B3PW91 predicts that Cs1 Gd3 Na2 S6 [C2/m, no. 12] has a max. atomic spin moment m$_s$ of 6.852 Bohr magnetons.

HSE06 hybrid DFT gives Mn5 S4 Se1 [Cm, no. 8] (remark: not the ground state) a max. atomic spin moment m$_s$ of 4.563 Bohr magnetons.

WC gives F6 Mn1 Zn1 [R$\bar{3}$, no. 148] (on the lattice of ZnIrF6) a max. atomic spin moment m$_s$ of 2.662 Bohr magnetons.

HSE12s predicts that Cl6 Cr1 Cs1 Na1 [P312, no. 149] has a max. atomic spin moment m$_s$ of 2.960 Bohr magnetons.